Computed values

Q: What does r2SCAN meta-GGA give for neutral antisite aluminum on the antimony sublattice in InAlPSb (#156) (calculated in a cell of 36 atoms)?
A: The density of states within about 0.4 eV of the Fermi level is 0.118 states/eV per atom.

Q: What does HSE06 hybrid DFT give for neutral antisite calcium on the zinc sublattice in Ca6ZnAl (#12) (calculated in a cell of 32 atoms)?
A: The density of states within about 0.4 eV of the Fermi level is 0.646 states/eV per atom.